DFT results

Calculations on Ba<sub>2</sub>SnTeO<sub>6</sub> (Fm-3m) with r2SCAN+rVV10 yield an average electron effective mass of 0.27 m_e.
With DFT (PBE), we obtain for CdSb2O6 (P-31m) an average electron effective mass of 0.24 m_e.
Calculations on ilmenite-type ZnGeO3 (R-3) with r2SCAN meta-GGA yield an average electron effective mass of 0.27 m_e.
Calculations on Cd<sub>2</sub>SiS<sub>4</sub> (I-42m) with r2SCAN meta-GGA yield an average electron effective mass of 0.27 m_e.